Relaxed structures from a DFT study of Au on B's site at the As core of the 90° Shockley partial in BAs (F-43m)

They can include metastable forms and reference structures, such as a clean host or a free molecule. Learned potentials proposed many of the starting structures, and made any amorphous part.

The defect in the dipole's cell (As288AuB287, charge +2), relaxed in r2SCAN:
576
Lattice="16.5858 -16.6472 0.0114 18.557 16.6472 -0.0169 0 0 13.5337" pbc="T T T"
As 17.32 -14.199 0.034
B 19.234 -13.49 0.03
As 13.267 -11.448 0.018
As 19.145 -11.416 0.02
B 15.224 -10.741 0.021
B 21.065 -10.699 0.012
As 9.277 -8.667 0.016
As 15.197 -8.654 0.016
As 21.042 -8.641 0.011
B 17.157 -7.964 0.015
As 17.185 -5.884 0.016
As 23.003 -5.906 0.007
B 24.949 -5.258 0.017
B 7.261 -5.163 0.011
B 13.264 -5.174 0.011
B 19.15 -5.195 0.011
As 30.671 -3.26 0.01
As 25.002 -3.201 0.037
As 7.192 -3.068 0.007
As 13.347 -3.084 0.013
As 19.244 -3.119 0.014
B 3.221 -2.422 0.032
B 15.361 -2.415 0.013
B 21.217 -2.433 0.005
As 21.417 -0.356 0
As 32.352 -0.385 0.006
As 15.582 -0.339 0.03
B 30.382 0.269 -0.004
B 17.569 0.35 0.016
As 17.795 2.424 0.015
As 23.717 2.396 -0.006
As 29.946 2.352 0.006
As 6.482 2.492 0.01
As 12.063 2.548 0.024
B 19.782 3.121 0.013
B 25.767 3.088 0.009
B 31.903 3.113 0.011
B 13.999 3.172 0.007
As 14.081 5.223 0.006
As 19.89 5.199 0.01
As 25.818 5.191 0.016
B 16.024 5.897 0.006
B 21.869 5.888 0.01
B 27.825 5.853 0.003
As 16.061 7.956 0.007
As 21.905 7.975 0.008
B 12.198 8.625 -0.005
B 18 8.659 0.005
B 23.873 8.671 0.007
As 12.196 10.664 0
As 17.984 10.731 0.007
As 23.859 10.768 0.003
B 14.123 11.345 -0.001
B 19.921 11.437 0.007
As 19.843 13.515 0.011
B 15.958 14.168 0.004
B 26.947 -2.622 0.108
As 2.992 -0.329 0.08
B 1.003 0.36 0.057
B 6.738 0.395 0.084
B 11.605 0.563 0.295
As 27.264 -0.642 0.556
B 9.95 0.559 0.992
As 9.321 2.539 1.531
As 10.307 -3.002 1.594
As 29.512 -0.587 1.627
B 7.359 5.963 1.644
As 14.387 -14.217 1.716
B 16.318 -13.501 1.719
As 16.223 -11.426 1.712
As 22.033 -11.394 1.696
B 12.243 -10.785 1.708
B 18.162 -10.729 1.709
As 12.231 -8.669 1.7
As 18.133 -8.654 1.706
As 23.933 -8.65 1.681
B 8.287 -7.954 1.709
B 14.206 -7.968 1.708
B 20.076 -7.959 1.702
B 25.876 -8.011 1.691
As 25.884 -5.981 1.702
As 14.231 -5.872 1.709
As 20.101 -5.891 1.704
As 8.292 -5.829 1.698
B 27.829 -5.374 1.728
B 16.215 -5.193 1.707
B 22.05 -5.212 1.698
B 10.282 -5.122 1.654
As 4.245 -3.092 1.724
As 16.304 -3.11 1.713
As 22.126 -3.141 1.704
B 29.731 -2.62 1.709
B 24.075 -2.481 1.714
B 6.204 -2.36 1.734
B 12.388 -2.355 1.686
B 18.295 -2.424 1.706
As 24.215 -0.391 1.705
As 18.488 -0.348 1.715
B 20.485 0.344 1.702
B 33.227 0.343 1.711
B 14.695 0.36 1.729
As 26.713 2.331 1.716
As 14.9 2.437 1.703
As 20.737 2.419 1.706
As 3.63 2.46 1.715
B 28.846 2.968 1.697
B 16.86 3.123 1.704
B 22.764 3.093 1.706
B 5.511 3.196 1.692
B 11.175 3.297 1.682
As 28.815 5.118 1.691
As 16.968 5.195 1.7
As 22.848 5.186 1.704
As 11.204 5.303 1.69
B 13.144 5.924 1.691
B 18.927 5.893 1.699
B 24.84 5.876 1.715
As 13.166 7.961 1.694
As 18.97 7.971 1.699
As 24.868 7.984 1.702
B 15.099 8.642 1.698
B 20.926 8.671 1.698
As 15.085 10.696 1.702
As 20.913 10.756 1.699
B 17.003 11.415 1.698
B 22.867 11.467 1.699
As 16.928 13.485 1.699
B 18.837 14.203 1.701
As 18.613 16.296 1.711
As 27.842 -3.364 1.767
As 12.732 -0.282 1.771
B 3.96 0.381 1.783
As 6.026 -0.261 1.875
B 26.162 0.301 1.871
As 9.848 -0.233 3.029
B 8.345 3.27 3.249
B 9.403 -2.299 3.294
As 8.327 5.294 3.317
As 17.312 -14.2 3.415
B 19.229 -13.49 3.413
As 13.269 -11.449 3.399
As 19.14 -11.421 3.402
B 15.224 -10.744 3.401
B 21.063 -10.72 3.393
As 9.276 -8.675 3.395
As 15.197 -8.658 3.398
As 21.035 -8.66 3.393
B 11.246 -7.951 3.388
B 17.155 -7.968 3.397
B 22.967 -7.98 3.377
As 17.183 -5.888 3.398
As 22.978 -5.936 3.388
As 11.259 -5.831 3.372
B 24.919 -5.31 3.384
B 13.253 -5.159 3.4
B 19.144 -5.199 3.394
B 7.311 -5.104 3.4
As 24.945 -3.281 3.393
As 30.656 -3.226 3.421
As 13.314 -3.063 3.411
As 19.234 -3.123 3.398
As 7.3 -2.966 3.396
B 26.86 -2.616 3.418
B 3.201 -2.425 3.408
B 15.343 -2.409 3.408
B 21.196 -2.439 3.396
As 21.382 -0.362 3.413
As 32.286 -0.383 3.379
As 2.958 -0.333 3.429
As 15.553 -0.333 3.447
B 23.352 0.304 3.419
B 30.275 0.294 3.38
B 0.973 0.36 3.417
B 11.79 0.392 3.445
B 17.554 0.35 3.418
As 17.793 2.425 3.399
As 23.712 2.372 3.42
As 29.954 2.372 3.378
As 12.027 2.478 3.375
As 6.46 2.557 3.397
B 25.799 3.031 3.427
B 13.976 3.134 3.389
B 19.779 3.121 3.393
B 31.909 3.114 3.383
As 25.831 5.149 3.409
As 14.069 5.199 3.385
As 19.891 5.201 3.391
B 27.829 5.844 3.389
B 16.016 5.883 3.389
B 21.871 5.893 3.39
B 10.25 5.957 3.372
As 16.056 7.948 3.388
As 10.256 7.982 3.383
As 21.912 7.985 3.388
B 12.204 8.612 3.39
B 17.995 8.654 3.389
B 23.885 8.695 3.389
As 12.204 10.64 3.403
As 17.979 10.729 3.389
As 23.886 10.802 3.386
B 14.116 11.365 3.399
B 19.914 11.434 3.389
As 19.831 13.512 3.39
B 15.949 14.175 3.392
As 26.569 -0.596 3.594
B 6.919 0.562 3.695
B 8.565 0.553 4.402
As 9.187 2.518 4.931
As 10.296 -3.002 5.043
B 7.365 5.949 5.03
As 14.369 -14.218 5.104
B 16.309 -13.508 5.105
As 16.217 -11.431 5.097
As 22.028 -11.388 5.094
B 12.268 -10.751 5.09
B 18.157 -10.736 5.094
As 12.246 -8.653 5.081
As 18.126 -8.661 5.091
As 23.933 -8.657 5.066
B 8.287 -7.961 5.088
B 14.215 -7.96 5.088
B 20.068 -7.971 5.084
B 25.874 -7.999 5.079
As 25.874 -5.969 5.085
As 14.238 -5.87 5.087
As 20.088 -5.906 5.088
As 8.292 -5.838 5.086
B 27.815 -5.329 5.086
B 16.218 -5.193 5.089
B 22.032 -5.238 5.08
B 10.276 -5.124 5.068
As 27.796 -3.295 5.088
As 22.093 -3.181 5.088
As 4.224 -3.108 5.09
As 16.31 -3.114 5.093
B 24.033 -2.577 5.086
B 29.656 -2.517 5.09
B 6.164 -2.363 5.086
B 18.294 -2.424 5.09
B 12.342 -2.349 5.122
As 24.28 -0.55 5.088
As 29.44 -0.424 5.091
As 18.49 -0.347 5.1
B 20.457 0.349 5.091
B 27.522 0.31 5.087
B 33.182 0.343 5.099
B 3.84 0.376 5.131
As 14.885 2.435 5.095
As 20.722 2.423 5.088
As 26.964 2.354 5.083
As 3.623 2.466 5.095
B 16.856 3.117 5.087
B 22.735 3.107 5.084
B 28.934 3.083 5.083
B 5.514 3.213 5.093
B 11.125 3.17 5.059
As 11.177 5.229 5.063
As 16.965 5.192 5.084
As 22.84 5.192 5.082
As 28.866 5.174 5.077
B 13.125 5.881 5.073
B 18.926 5.889 5.081
B 24.835 5.877 5.079
As 13.159 7.926 5.075
As 18.968 7.968 5.08
As 24.867 7.982 5.077
B 15.094 8.626 5.078
B 20.923 8.666 5.079
As 15.087 10.683 5.079
As 20.908 10.75 5.078
B 17.002 11.415 5.08
B 22.859 11.458 5.076
As 16.932 13.492 5.082
B 18.842 14.204 5.085
As 18.608 16.296 5.096
As 5.792 -0.28 5.176
As 12.501 -0.261 5.247
B 14.579 0.366 5.151
As 8.67 -0.262 6.408
As 26.564 -0.596 6.577
B 9.144 -2.328 6.669
As 23.712 2.373 6.75
B 25.799 3.032 6.737
B 8.342 3.251 6.661
As 25.831 5.151 6.749
As 8.318 5.281 6.72
B 10.248 5.938 6.75
As 17.313 -14.201 6.8
B 19.23 -13.494 6.797
As 13.268 -11.447 6.788
As 19.141 -11.421 6.788
B 15.223 -10.741 6.79
B 21.06 -10.707 6.78
As 9.278 -8.675 6.781
As 15.196 -8.655 6.784
As 21.033 -8.653 6.778
B 11.251 -7.961 6.77
B 17.155 -7.966 6.783
B 22.967 -7.978 6.76
As 11.272 -5.851 6.753
As 17.181 -5.886 6.785
As 22.979 -5.934 6.772
B 24.919 -5.307 6.782
B 7.261 -5.163 6.776
B 13.264 -5.174 6.778
B 19.143 -5.2 6.781
As 24.946 -3.279 6.781
As 30.655 -3.227 6.76
As 7.193 -3.069 6.773
As 13.347 -3.085 6.782
As 19.23 -3.123 6.786
B 26.862 -2.613 6.758
B 3.22 -2.421 6.797
B 15.361 -2.415 6.783
B 21.194 -2.44 6.778
As 21.38 -0.361 6.77
As 32.283 -0.384 6.812
As 2.984 -0.329 6.841
As 15.582 -0.34 6.801
B 17.567 0.349 6.789
B 23.351 0.303 6.757
B 30.273 0.295 6.804
B 0.986 0.359 6.815
B 6.74 0.395 6.849
As 17.794 2.423 6.783
As 29.954 2.373 6.792
As 6.482 2.49 6.777
As 12.063 2.547 6.792
B 19.778 3.12 6.78
B 31.909 3.116 6.786
B 13.999 3.17 6.776
As 14.081 5.219 6.775
As 19.888 5.198 6.776
B 27.829 5.845 6.765
B 16.023 5.895 6.772
B 21.866 5.887 6.773
As 10.254 7.971 6.756
As 16.061 7.955 6.771
As 21.904 7.976 6.771
B 12.202 8.606 6.756
B 17.999 8.66 6.771
B 23.871 8.676 6.766
As 12.202 10.637 6.751
As 17.984 10.733 6.771
As 23.859 10.771 6.767
B 14.114 11.363 6.756
B 19.92 11.438 6.772
As 19.841 13.516 6.776
B 15.946 14.175 6.77
B 11.606 0.563 7.063
B 9.951 0.558 7.759
B 26.162 0.301 8.302
As 9.321 2.539 8.298
As 23.933 -8.65 8.449
B 27.829 -5.373 8.445
B 10.282 -5.122 8.42
As 27.842 -3.362 8.412
As 10.307 -3.001 8.361
As 26.713 2.333 8.449
B 24.84 5.877 8.445
B 7.359 5.962 8.412
As 14.387 -14.216 8.49
B 16.318 -13.5 8.49
As 16.224 -11.426 8.481
As 22.033 -11.393 8.463
B 12.243 -10.784 8.478
B 18.163 -10.729 8.478
As 12.231 -8.669 8.468
As 18.133 -8.654 8.475
B 8.287 -7.953 8.47
B 14.207 -7.968 8.476
B 20.076 -7.958 8.47
B 25.877 -8.012 8.461
As 25.884 -5.981 8.465
As 14.232 -5.871 8.477
As 20.102 -5.89 8.474
As 8.292 -5.828 8.463
B 16.215 -5.192 8.477
B 22.051 -5.212 8.464
As 4.245 -3.091 8.489
As 16.304 -3.11 8.485
As 22.126 -3.141 8.47
B 29.732 -2.619 8.471
B 24.075 -2.48 8.458
B 6.204 -2.36 8.499
B 12.389 -2.354 8.454
B 18.295 -2.423 8.482
As 24.215 -0.39 8.47
As 12.732 -0.282 8.539
As 18.489 -0.347 8.493
B 20.486 0.345 8.485
B 33.227 0.344 8.48
B 3.961 0.381 8.543
B 14.695 0.361 8.499
As 14.9 2.437 8.473
As 20.737 2.419 8.47
As 3.63 2.461 8.481
B 28.846 2.969 8.47
B 16.861 3.123 8.472
B 22.764 3.094 8.463
B 5.512 3.196 8.458
B 11.176 3.297 8.451
As 28.815 5.119 8.464
As 16.968 5.196 8.467
As 22.848 5.187 8.46
As 11.204 5.303 8.46
B 13.144 5.925 8.46
B 18.928 5.894 8.465
As 13.165 7.962 8.461
As 18.969 7.971 8.464
As 24.868 7.986 8.451
B 15.099 8.643 8.458
B 20.926 8.672 8.463
As 15.085 10.697 8.456
As 20.913 10.757 8.464
B 17.003 11.415 8.461
B 22.867 11.467 8.463
As 16.928 13.486 8.461
B 18.837 14.203 8.465
As 18.614 16.296 8.473
As 29.514 -0.585 8.555
As 6.027 -0.26 8.638
As 27.264 -0.636 9.619
As 9.848 -0.232 9.796
B 8.346 3.27 10.016
B 22.981 -7.962 10.144
As 11.259 -5.828 10.138
B 24.949 -5.26 10.148
As 25.001 -3.201 10.138
B 26.946 -2.618 10.069
B 9.401 -2.3 10.061
As 12.027 2.479 10.142
As 25.818 5.192 10.141
As 8.328 5.297 10.086
B 10.25 5.961 10.142
B 23.887 8.689 10.149
As 23.886 10.8 10.15
As 17.319 -14.198 10.181
B 19.234 -13.486 10.18
As 13.268 -11.45 10.169
As 19.145 -11.415 10.17
B 15.225 -10.743 10.17
B 21.069 -10.712 10.161
As 9.276 -8.667 10.161
As 15.199 -8.657 10.167
As 21.044 -8.648 10.16
B 17.158 -7.965 10.165
B 11.247 -7.948 10.154
As 17.188 -5.885 10.167
As 23.002 -5.907 10.154
B 13.254 -5.158 10.168
B 19.151 -5.194 10.164
B 7.311 -5.105 10.165
As 30.673 -3.258 10.17
As 13.314 -3.062 10.179
As 19.248 -3.119 10.171
As 7.299 -2.965 10.162
B 3.203 -2.425 10.174
B 15.343 -2.407 10.177
B 21.22 -2.432 10.169
As 21.421 -0.356 10.184
As 32.355 -0.384 10.183
As 2.967 -0.331 10.19
As 15.554 -0.333 10.218
B 23.425 0.314 10.207
B 30.383 0.269 10.187
B 0.991 0.361 10.174
B 11.789 0.392 10.213
B 17.556 0.352 10.191
As 17.795 2.426 10.167
As 23.718 2.397 10.176
As 29.946 2.352 10.163
As 6.46 2.558 10.164
B 13.976 3.136 10.158
B 19.783 3.123 10.16
B 25.767 3.091 10.154
B 31.903 3.112 10.158
As 14.068 5.203 10.154
As 19.893 5.203 10.157
B 16.016 5.885 10.155
B 21.874 5.894 10.152
B 27.825 5.854 10.151
As 16.055 7.949 10.153
As 10.255 7.989 10.152
As 21.913 7.986 10.152
B 12.2 8.631 10.152
B 17.996 8.654 10.154
As 12.198 10.667 10.153
As 17.98 10.728 10.154
B 14.124 11.348 10.157
B 19.915 11.434 10.154
As 19.832 13.511 10.155
B 15.96 14.169 10.158
B 6.918 0.562 10.461
B 8.564 0.553 11.168
As 9.188 2.52 11.699
As 12.244 -8.649 11.848
As 23.941 -8.643 11.834
B 25.878 -7.979 11.845
B 22.061 -5.212 11.848
B 10.275 -5.124 11.835
As 10.293 -3 11.81
As 26.834 2.568 11.847
B 28.889 3.076 11.849
B 11.125 3.171 11.826
As 11.178 5.232 11.83
As 22.84 5.198 11.849
As 28.858 5.184 11.844
B 13.123 5.891 11.841
B 18.929 5.89 11.848
B 24.835 5.879 11.846
B 7.368 5.957 11.797
As 13.154 7.942 11.842
As 18.969 7.968 11.847
As 24.865 7.987 11.844
B 15.095 8.623 11.845
B 20.926 8.665 11.846
As 15.089 10.675 11.846
As 20.909 10.749 11.845
B 17.005 11.409 11.847
B 22.861 11.454 11.843
As 16.938 13.482 11.849
As 14.383 -14.22 11.871
B 16.317 -13.503 11.872
As 16.223 -11.427 11.864
As 22.032 -11.382 11.861
B 12.267 -10.748 11.857
B 18.163 -10.729 11.861
As 18.134 -8.653 11.858
B 8.286 -7.96 11.855
B 14.215 -7.959 11.855
B 20.079 -7.958 11.851
As 14.239 -5.869 11.854
As 20.108 -5.889 11.855
As 25.887 -5.938 11.852
As 8.29 -5.835 11.853
B 27.821 -5.291 11.853
B 16.221 -5.191 11.855
As 27.823 -3.245 11.855
As 4.225 -3.109 11.857
As 16.314 -3.113 11.86
As 22.155 -3.145 11.854
B 29.725 -2.575 11.857
B 24.116 -2.496 11.854
B 6.165 -2.363 11.853
B 18.302 -2.422 11.856
B 12.34 -2.35 11.889
As 24.407 -0.456 11.856
As 29.552 -0.528 11.858
As 5.793 -0.279 11.944
As 18.503 -0.346 11.866
Au 27.05 0.114 11.857
B 33.266 0.343 11.865
B 3.842 0.377 11.898
B 14.578 0.367 11.918
B 20.482 0.351 11.857
As 14.885 2.437 11.861
As 20.729 2.426 11.854
As 3.627 2.468 11.862
B 16.857 3.119 11.854
B 22.741 3.114 11.851
B 5.517 3.217 11.86
As 16.966 5.195 11.851
B 18.848 14.202 11.852
As 18.653 16.299 11.862
As 12.5 -0.26 12.013
As 8.668 -0.261 13.176
B 9.144 -2.329 13.437
B 8.342 3.253 13.427
B 11.252 -7.959 13.537
B 22.98 -7.96 13.527
As 11.271 -5.848 13.52
B 23.422 0.313 13.502
As 8.319 5.284 13.486
B 10.248 5.942 13.514
As 10.254 7.978 13.521
